Compound; Case; Functional; Remark; Thermochemical threshold at 0 K [eV]
the gas-phase dissociative ionization e⁻ + Cu(thd)2 → Cu(thd)⁺ + thd + 2 e⁻; thd: 2,2,6,6-tetramethyl-3,5-heptanedionato; PBE0-D3(BJ)//ωB97X-D3(BJ); not checked against measurements; 10.60
gas-phase dissociative electron attachment e⁻ + MnCp(C2H4)(CO)2 → MnCp(CO)2⁻ + C2H4; -; PBE0-D3(BJ)//ωB97X-D3(BJ); "not checked against measurements; the double hybrid and the other functionals disagree"; -0.15
gas-phase ion-pair formation e⁻ + YEt2(OH) → YEt(OH)⁺ (rearranged) + C2H5⁻ + e⁻; -; r2SCAN-D4//ωB97X-D3(BJ); not checked against measurements; 8.19
gas-phase dissociative electron attachment e⁻ + Te(NH2)(OtBu) → Te(OtBu) + NH2⁻; -; CCSD(T)//ωB97X-D3(BJ); not checked against measurements; 1.69